{"compound": "bare TiN(100)", "system": "Ta atom (bonded to 5 F, and to N of the surface) of intact adsorbed TaF5, coverage 0.86 per nm²", "method": "r²SCAN on r²SCAN+rVV10 geometries", "ground-state Bader charge of Ta [e]": 2.86, "Bader atomic charge q(Ta) in the core-hole final state, hole charge counted [e]": 2.45, "Bader electrons gained by the adsorbate upon core-hole creation (overestimates the charge transfer)": 1.27}
{"compound": "clean GaAs(110)", "system": "Ta atom (bonded to 5 Cl, and to As of the surface) of intact adsorbed TaCl5, areal coverage of 0.74 per square nanometer", "method": "r²SCAN on r²SCAN+rVV10 geometries", "remark": "less sure, as electrons probably drifted into a level that the hole pulls down", "Bader atomic charge q(Ta) in the core-hole final state, hole charge counted [e]": 1.99, "Bader electrons gained by the adsorbate upon core-hole creation (overestimates the charge transfer)": 0.74}
{"compound": "clean cubic TaN(100) in a distorted geometry", "system": "surface Ta atom (bonded to 5 N, and to C of the adsorbate; 0.5 Å below the adsorbate-free surface's top heavy atom; one of 2 alike) beside intact adsorbed C2H4, areal coverage of 0.65 per square nanometer", "method": "r²SCAN on r²SCAN+rVV10 geometries", "remark": "the thin slab distorts; the surface is metastable, as it has a lower form", "ground-state Bader charge of Ta [e]": 1.95, "Bader atomic charge q(Ta) in the core-hole final state, hole charge counted [e]": 1.42}
{"compound": "AlSc", "space_group": "Pm-3m, no. 221", "system": "substitutional tantalum impurity at the aluminum site", "method": "DFT (r2SCAN)", "Ta Bader charge [e]": -1.29, "local magnetic moment on Ta [Bohr magnetons]": 0, "trace of the relaxation volume tensor [Å3]": 5.2, "shortest tantalum-scandium distance [Å]": 2.93, "shortest tantalum-aluminum distance [Å]": 3.24}
{"compound": "a-Ta2O5 functionalized with OH at 4.7 groups/nm²", "system": "surface Ta atom (bonded to 5 O, and to Cl of the adsorbate; 1.9 Å below the adsorbate-free surface's top heavy atom) beside reacted HCl (split into Cl (on Ta) and H (on O)), areal coverage of 0.79 per square nanometer", "method": "r²SCAN on r²SCAN+rVV10 geometries", "remark": "one small patch, and a learned potential made the glass; the surface is metastable, as it has a lower form; other products may be lower", "ground-state Bader charge of Ta [e]": 2.91, "Bader atomic charge q(Ta) in the core-hole final state, hole charge counted [e]": 2.77}
{"compound": "Ni2Si", "space_group": "Pnma, no. 62", "system": "Ta_i diffusion, lattice parameters b < a < c", "method": "DFT (r2SCAN)", "Bader charge on Ta at the saddle point [e]": 1.17, "μ(Ta) at the transition state [Bohr magnetons]": 0, "V_rel (saddle point) [Å3]": 29.9, "d_min(Ta-Ni) at the TS [Å]": 2.32, "d_min(Ta-Si) at the TS [Å]": 2.41}